First-principles data

compound; system; theory; remark; result
a-InGaZnO4 (cooling rate 3 K/ps); O atom (bonded to 1 In, 1 Ga and 1 Zn at 1.87 to 2.15 Å), defect-free, melt-quenched sample 3; HSE06 on r2SCAN geometries; "such values missed their lab check; a learned potential made the glass"; nuclear quadrupole coupling constant C_Q of ¹⁷O 5.47 MHz
amorphous In-Ga-Zn-O (In:Ga:Zn = 1:1:2); O atom (bonded to 1 In, 1 Ga and 2 Zn at 1.88 to 2.26 Å), defect-free, melt-quenched sample 6; r²SCAN; "such values missed their lab check; a learned potential made the glass"; "nuclear quadrupole coupling constant C_Q of ¹⁷O 2.58 MHz; ηQ 0.72"
amorphous In-Ga-Zn oxide (In:Ga:Zn = 3:1:2); "O atom (bonded to 3 In and 1 Zn; 3.01 Å from the defect) at interstitial H (charge +1; as a hydroxyl; nearest metals In at 2.6 Å, In at 2.6 Å, In at 2.7 Å, Ga at 2.8 Å and Ga at 2.9 Å)"; r²SCAN; "such values missed their lab check; a learned potential made the glass"; "nuclear quadrupole coupling constant C_Q of ¹⁷O 2.23 MHz; ηQ 0.88"
amorphous In-Ga-Zn-O (In:Ga:Zn = 2:1:1); "O atom (bonded to 2 In and 1 Ga; 3.45 Å from the defect) at an O vacancy holding two H (charge +2; as one H on metal and a hydroxyl; the missing O was bonded to 3 In; nearest metals In at 1.9 Å, In at 2.1 Å, In at 2.3 Å, In at 3.1 Å and Ga at 3.3 Å)"; HSE06 on r2SCAN geometries; "such values missed their lab check; a learned potential made the glass"; nuclear quadrupole coupling constant C_Q of ¹⁷O 3.26 MHz
amorphous In-Ga-Zn-O (In:Ga:Zn = 1:2:1); "O atom (bonded to 2 In and 1 Ga; 3.82 Å from the defect) at an O vacancy holding one H (charge -1; as H on metal; the missing O was bonded to 1 In and 2 Ga; nearest metals Ga at 1.9 Å, In at 2.5 Å, Ga at 2.7 Å, In at 3.0 Å and In at 3.6 Å)"; r²SCAN; "such values missed their lab check; a learned potential made the glass; metals trap two of the electrons, and in HSE06 such forms are almost never as stable as charge +1; includes a lasting rearrangement of the glass"; "nuclear quadrupole coupling constant C_Q of ¹⁷O 5.35 MHz; ηQ 0.85"
amorphous In-Ga-Zn-O (In:Ga:Zn = 10:1:1); "O atom (bonded to 3 In; 3.34 Å from the defect) at an O vacancy holding one H (charge +1; as H on metal; the missing O was bonded to 4 In; nearest metals In at 2.0 Å, In at 2.3 Å, In at 2.6 Å, In at 2.7 Å and Ga at 3.4 Å)"; HSE06 on r2SCAN geometries; "such values missed their lab check; a learned potential made the glass"; nuclear quadrupole coupling constant C_Q of ¹⁷O 5.03 MHz
amorphous In-Ga-Zn oxide (In:Ga:Zn = 1:3:2); "O atom (bonded to 2 Ga and 1 Zn; to 3 Ga and 1 Zn without the defect; 3.03 Å from the defect) at an O vacancy holding one H (charge -1; as H on metal; the missing O was bonded to 2 In, 1 Ga and 1 Zn; nearest metals In at 2.0 Å, In at 2.2 Å, Ga at 2.2 Å, Zn at 2.3 Å and Ga at 3.5 Å)"; HSE06 on r2SCAN geometries; "such values missed their lab check; a learned potential made the glass; metals trap two of the electrons, and in HSE06 such forms are almost never as stable as charge +1"; nuclear quadrupole coupling constant C_Q of ¹⁷O -4.34 MHz
amorphous In-Ga-Zn-O (In:Ga:Zn = 5:1:6); "O atom (bonded to 4 In; 2.81 Å from the defect) at an O vacancy holding one H (charge -1; as H on metal; the missing O was bonded to 2 In and 2 Zn; nearest metals Zn at 1.8 Å, In at 2.0 Å, Zn at 2.3 Å, In at 2.7 Å and In at 3.7 Å)"; HSE06 on r2SCAN geometries; "such values missed their lab check; a learned potential made the glass; it may ionize in a larger cell; metals trap two of the electrons, and in HSE06 such forms are almost never as stable as charge +1"; nuclear quadrupole coupling constant C_Q of ¹⁷O 4.65 MHz